isolated Ti_ad on Cu(110) (biaxial tension, ε = 3%) by r²SCAN+rVV10 (remark: not checked against measurements; the adatom is metastable, as it's lower once it enters or rearranges the surface) → adatom migration barrier for hopping in the most favourable direction 0.189 eV, hopping diffusion barrier along the second easiest direction 1.424 eV